According to HSE06, the complex formed by Al replacing Hf and Sc replacing Hf (AlHf–ScHf) in monoclinic HfO2 (charge -1, spin 1/2, about C1 symmetry, nucleus: Sc with 7 O at 2.04 to 2.76 Å, part of the defect, 2.76 Å from the atom with the most spin) (remark: not checked against measurements; this charge is never the stable one) has a ⁴⁵Sc quadrupolar coupling constant CQ of -33.4 MHz and a quadrupolar asymmetry parameter ηQ of 0.42.

At the r²SCAN level, the complex formed by C replacing O and Ga replacing Si (CO–GaSi) in alpha-quartz O2Si (P3221, no. 154) (in its lowest form at each charge) (remark: the supercell may bias an open shell's anisotropy; not checked against measurements) shows a change in formation energy per unit tensile biaxial strain in the (001) plane for charge state -1 with the Fermi level at the valence band maximum of -93 meV/%, a dE_f/dε for uniaxial stress ∥ [100] (ε > 0 in tension, q = -1, EF = E_VBM, min. over orientations) of -79 meV/% and an upper limit over orientations of the formation energy vs. tensile strain slope, uniaxial stress along [100], charge -1, Fermi energy at the valence band edge of -4 meV/%.